Calculated properties

Crystal  Symmetry  Theory  Result  lab value
trigonal LiNi$_{2}$Si$_{2}$ (lithium nickel silicide)  #164  r²SCAN  density 5.04 g/cm³; energy above competing phases -11 meV/atom; cohesive energy 4.51 eV/atom; states at Fermi level 0.26 per eV per atom  -
MnAgF3  Pmn21  r2SCAN+U  density 5.18 g/cm³; energy above competing phases 63 meV/atom  -
1T-PtS2  P-3m1  r2SCAN+rVV10  density 7.68 g/cm³; cohesive energy 4.54 eV/atom  density 7.66 g/cm³ (298 K), cohesive energy 4.25 eV per atom (heats of formation)
orthorhombic EuIr$_{2}$B$_{2}$ (europium iridium boride)  #70  r²SCAN  density 12.34 g/cm³; energy above competing phases -82 meV/atom; cohesive energy 6.55 eV/atom; states at Fermi level 0.36 per eV per atom  -